First-principles data

- trigonal VNb₂TaC₂ in P3m1: MACE-MPA-0 (machine-learned potential) formation energy -0.53 eV/atom
- BaMoF6 in R-3: MACE-MPA-0 (machine-learned potential) (remark: without LO-TO splitting) highest zone-center phonon frequency 572 cm-1
- tetragonal AlCuSc₂ in P4/mmm, neutral vacancy on the Cu sublattice (V_Cu), 32-atom supercell, referenced to the pure elements: r2SCAN formation energy 1.18 eV
- tetragonal MoHf₂Si₂ in P4/mbm: PET-MAD-S 1.6 (machine-learned potential) volume 16.5 Å³/atom
- trigonal SnCuAuAg in P3m1, (112̄0) facet, t_film = 6.3 Å: r2SCAN+D3(BJ) (remark: doubtful) density of states within about 0.2 eV of the Fermi level 0.341 states/eV per atom
- cubic Al₂NiRh in Fm3̄m, (110) facet, t_film = 4.1 Å: PBEsol surface energy 1.90 J/m2
- orthorhombic Ni₅Pt₆Co in Cmmm: PBEsol lowest optical phonon at the zone centre (negative if imaginary) 83.38 cm⁻¹
- orthorhombic Ti₃Si in Cmcm: LDA (remark: doubtful: the cell's symmetry or starting geometry may have kept it from a lower structure) density of states within about 0.4 eV of the Fermi level 1.045 states/eV per atom
- Rb2MnCl5Br in I4mm, neutral Mn vacancy, 36-atom cell, from the pure elements: PET-OMat-S (machine-learned potential) formation energy 5.15 eV
- tetragonal Al₂Co₃W in P4/mmm, (101) facet, t_film = 10.5 Å: optB88-vdW work function 4.19 eV
- rhombohedral NbZr₃O in R3̄m, F on the O site (F_O), sublattice concentration 1/7: r2SCAN substitution energy 2.32 eV
- monoclinic GaZn₈Ag₂ in C2/m, (100) facet, t_film = 20.1 Å: N12 (remark: doubtful: it includes the strain energy of another functional's geometry) surface energy 1.10 J/m2
- Sr2SnO4 in Cmce: WC formation energy -2.55 eV/atom
- tetragonal AgRbC₂ in P4/mmm: r2SCAN volume 26.8 Å³/atom
- hexagonal Mg₃BN₃ in P6₃/m, (0001) facet, t_film = 8.9 Å: WC ionization energy 4.89 eV
- monoclinic SbSeCl in C2/m, 2D form, N = 2 layers: r2SCAN+D3(BJ) hole mass (harmonic mean over directions) 0.650 m_e
- monoclinic ordered Sn₀.₄Ge₀.₆S₀.₂Te₀.₈ in Cm: PBEsol0 theoretical band gap 1.30 eV
- tetragonal PdK₃H₅ in P4/mbm, neutral vacancy on the H sublattice (V_H) (1-fold site), 36-atom supercell, referenced to the pure elements: PBEsol formation energy 1.32 eV
- ThSi2-type YSi₂, Lu on the Y site (Lu_Y), sublattice concentration 1/10: HSE06 (remark: doubtful: it includes the strain energy of another functional's geometry) substitution energy 0.36 eV
- trigonal ordered ZnS₀.₅Se₀.₃₇₅Te₀.₁₂₅ in P3m1, Br on the S site (Br_S) (site 3 of 4), sublattice concentration 1/12: SevenNet-l3i5 (machine-learned potential) substitution energy 0.26 eV
- trigonal ordered Hf₀.₈Ti₀.₂S₂ in P3̄m1: DD-RSH-CAM theoretical widest gap near the Fermi level 1.512 eV, theoretical gap between filled and empty levels 1.512 eV
- rhombohedral PtBa₄O₆ in R3̄c, neutral Ba self-interstitial (Baᵢ), 44 atoms per supercell: PBEsol net spin moment of the cell 2 μB, largest spin moment on one atom 0.417 μB
- trigonal VTiN in P3m1, neutral vacancy on the Ti sublattice (v_Ti), 27-atom supercell, referenced to the pure elements: BEEF-vdW (remark: doubtful: it includes the strain energy of another functional's geometry) formation energy 3.78 eV
- μ-phase Fe₆Ta₇, (101̄1) facet, t_film = 4.2 Å: PBEsol net magnetic moment 0.60 μB/atom